Within r²SCAN, Sr3P4 [P1, triclinic] is found to have a lattice constant a of 5.859 Å, a lattice constant b of 7.742 Å and a lattice constant c of 9.192 Å.

Within PBE0, Al3Ga4ScN8 [Pm, monoclinic] is found to have a calculated widest gap near the Fermi level of 4.744 eV and a calculated gap between filled and empty levels of 4.744 eV.

Within HSE, Na4MnFeCl8 [P2/m] is found to have a calculated gap between filled and empty levels of 4.048 eV and a largest spin moment on one atom of 4.571 μB.

HfZn2GeO6 [R3, rhombohedral] was studied in MACE-MPA-0+D3(BJ) (machine-learned potential), where its transverse speed of sound in a polycrystal equals 3.462 km/s and its elastic Debye temperature equals 522.2 K.

Tin at the gallium position in ordered In0.5Ga0.5Bi [P-4m2, tetragonal] (dopant: Sn, 25%) was studied in WC, where its density of states within about 0.4 eV of the Fermi level equals 0.319 states/eV per atom.

Within GGA-PBE, antimony at the sulfur position (next to 3 Cr) in CrWS2Se2 [P3m1, trigonal] (doped at 1 in 8, biaxially strained by -2% in the (0001) plane) (remark: doubtful: the moment doesn't fit the electron count, so bands are partly filled on this k-mesh) is found to have a net spin moment of the cell of 0.714 μB and a largest spin moment on one atom of 0.464 μB.

Within mBJ, ordered AlAs0.5Sb0.5 [R3m, rhombohedral] (+1.5% biaxial epitaxial strain on (0001), i.e. {111} referred to the cubic parent cell) is found to have a calculated widest gap near the Fermi level of 1.114 eV and a calculated gap between filled and empty levels of 1.114 eV.

the (110) Fe surface [Fm-3m, cubic] (9.6 Å thick) was studied in WC (remark: doubtful), where its density of states within about 0.2 eV of the Fermi level equals 1.918 states/eV per atom.

the (10-11) In surface [R-3m, rhombohedral] (14.4 Å thick) was studied in RPBE (remark: doubtful: it includes the strain energy of another functional's geometry), where its surface energy equals 0.20 J/m². As measured, In (I4/mmm) has a mean surface energy of 0.63 J/m² (generally measured just below melting point).

Within PET-OMat-S (machine-learned potential), the (10-10) Ru surface (9.3 Å thick) is found to have a surface energy of 2.84 J/m².

Within SevenNet-l3i5 (machine-learned potential), the (110) WVSi4 surface [C2/m, monoclinic] (8.9 Å thick) is found to have a surface energy of 1.85 J/m².

Sn4Ni3 [C2/m, monoclinic] was studied in GGA-PBEsol, where its shortest distance between two atoms equals 2.516 Å.

Rb3AuO2 [R-3c] was studied in GGA-PBE, where its lattice constant a equals 8.344 Å and its lattice constant c equals 15.71 Å.

Within GGA-PBEsol, GaInO3 [R-3, rhombohedral] is found to have a formation energy of -1.79 eV per atom.

Within HSE, HgCuAuI4 [P222, orthorhombic] is found to have a calculated band gap of 1.36 eV.

Hf3Si3N8 [P-6, hexagonal] was studied in GGA-PBE, where its volume equals 13.7 Å³ per atom.

the (100) Ge2Si surface [Pmn2_1, orthorhombic] (H-passivated thin film, t = 4.0 Å) was studied in TPSS, where its calculated band gap equals 2.21 eV.

1T-PdTe2 was studied in GGA-PBE, where its density of states within about 0.2 eV of the Fermi level equals 0.465 states/eV per atom and its mean Fermi velocity equals 7.070 10⁵ m/s.

the (110) zinc blende Si0.5Ge0.5 surface [F-43m, cubic] (H-passivated thin film, t = 21.8 Å) was studied in HSE06@PBE, where its ionization potential equals 4.80 eV.

Within GGA-PBEsol, selenium at the sulfur position (site 2 of 4) in 8H-ZnS (on 1 of 24 sublattice sites) is found to have a lattice constant a of 3.790 Å, a lattice constant c of 24.79 Å, a mean distance from the doped site to its 4 nearest neighbours of 2.410 Å and a change in volume per atom of 0.670 %.

Vanadium at the niobium position in MoNbSe2Te2 [P-6m2, hexagonal] (dopant: V, 25%) was studied in revPBE+D3(BJ)-ATM (remark: doubtful), where its density of states within about 0.4 eV of the Fermi level equals 0.452 states/eV per atom and its spin polarisation near the Fermi level equals -15.18 %.

A neutral titanium-on-silicon antisite defect (site 2 of 2) in Ti3TaSi4 [Pmmm, orthorhombic] (32-atom supercell, referenced to the pure elements) was studied in PET-OMAD-S (machine-learned potential), where its formation energy equals 0.21 eV.

Ta2CuAl [Pmmm] was studied in GGA-PBEsol, where its formation energy equals -0.07 eV per atom.

the (010) SnGeSi4 surface [Cm, monoclinic] (H-passivated thin film, t = 4.0 Å) was studied in HSE, where its ionization potential equals 5.48 eV.